hybrid DFT (HSE06) predicts that Sr<sub>5</sub>Sn<sub>2</sub>N<sub>6</sub> (strontium tin nitride) (C2/c) has a formation energy of -0.41 eV/atom.

DFT (r2SCAN) predicts that Hf<sub>2</sub>Nb<sub>2</sub>C<sub>3</sub> (hafnium niobium carbide) (C2/m) has a formation energy of -0.86 eV/atom.

DFT (r2SCAN) predicts that Ca<sub>7</sub>PdSn<sub>16</sub>O<sub>32</sub> (calcium palladium tin oxide) (Cm) has a formation energy of -1.97 eV/atom.

hybrid DFT (HSE06) predicts that Ca1 O8 Si3 Zn1 (P-1) has a formation energy of -2.81 eV/atom.

DFT (r2SCAN) predicts that BaPd2Ge (Pnma) has a formation energy of -0.66 eV/atom.

DFT (r2SCAN) gives Cu2 Mg1 Se4 Si1 (Pmn2<sub>1</sub>) a formation energy of -0.64 eV/atom.

r2SCAN+rVV10 gives orthorhombic lithium indium diselenide a formation energy of -1.03 eV/atom.

r2SCAN+U predicts that Cs<sub>2</sub>MnF<sub>5</sub> (cesium manganese fluoride) (P4/mmm) has a formation energy of -3.01 eV/atom.

HSEsol gives Cl48 K7 Mg1 Rb16 Rh8 (Cm) a formation energy of -1.66 eV/atom.

r2SCAN+rVV10 predicts that Ti<sub>2</sub>In<sub>2</sub>N (titanium indium nitride) (P-3m1) has a formation energy of -0.88 eV/atom.

DFT (r2SCAN) gives fcc iron (Fm-3m) a formation energy of 0.10 eV/atom.

r2SCAN+rVV10 gives SrAl<sub>2</sub>Te<sub>4</sub> (strontium aluminum telluride) (P4/nbm) a formation energy of -1.00 eV/atom.

r2SCAN+rVV10 predicts that Sr<sub>4</sub>PbAs<sub>4</sub> (strontium lead arsenide) (P-43n) has a formation energy of -1.08 eV/atom.

DFT (r2SCAN) gives BiCd2O2(AsO4) (Cmc21) a formation energy of -1.41 eV/atom.

DFT (r2SCAN) predicts that Bi<sub>6</sub>RuO<sub>12</sub> (bismuth ruthenium oxide) (P-1) has a formation energy of -1.21 eV/atom.

r2SCAN+D4 predicts that Bi2 S1 Sb2 Te2 (R-3m) has a formation energy of -0.12 eV/atom.

DFT (r2SCAN) predicts that CrIr<sub>2</sub>Zn intermetallic (P4/mmm) has a formation energy of -0.25 eV/atom.

hybrid DFT (HSE06) gives CsMgScSe<sub>3</sub> (cesium magnesium scandium selenide) (Cmcm) a formation energy of -1.66 eV/atom.

DFT (r2SCAN) gives Al<sub>32</sub>C (aluminum carbide) (P-43m) (NSP calculation) a formation energy of 0.06 eV/atom.

DFT (r2SCAN) gives Mo<sub>3</sub>Ni intermetallic (Pm-3n) (NSP calculation) a formation energy of 0.07 eV/atom.

r2SCAN+rVV10 predicts that Pd<sub>3</sub>Sn<sub>2</sub>Sb (palladium tin antimonide) (Pnma) has a formation energy of -0.50 eV/atom.

DFT (r2SCAN) predicts that antiperovskite Ca<sub>3</sub>PbO (Pm-3m) has a formation energy of -1.76 eV/atom.

r2SCAN+rVV10 gives In7AlP8 (F-43m) a formation energy of -0.39 eV/atom.

r2SCAN+rVV10 gives ScTe<sub>2</sub> (scandium telluride) (P-3m1) a formation energy of -1.04 eV/atom.

DFT (r2SCAN) gives C1 O1 Zr6 (R32) a formation energy of -0.99 eV/atom.

r2SCANh predicts that Ag16 Bi1 Ga15 S24 Te8 (P1) has a formation energy of -0.55 eV/atom.

r2SCAN+rVV10 gives Cs<sub>2</sub>Li<sub>2</sub>ZrS<sub>4</sub> (cesium lithium zirconium sulfide) (C222) a formation energy of -1.64 eV/atom.

DFT (r2SCAN) predicts that SmAuPb intermetallic (P6<sub>3</sub>/mmc) has a formation energy of -0.67 eV/atom.

r2SCAN+rVV10 predicts that Rb3Bi2I6Br3 (P21/c) has a formation energy of -1.16 eV/atom.

r2SCAN+U gives Ca7Ni12MoO32 (P1) a formation energy of -1.58 eV/atom.

r2SCANh gives ZrCuSiAs-type LaMnAsO (P4/nmm) a formation energy of -2.25 eV/atom.

r2SCAN+U gives double perovskite LiLa<sub>2</sub>RuO<sub>6</sub> a formation energy of -2.72 eV/atom.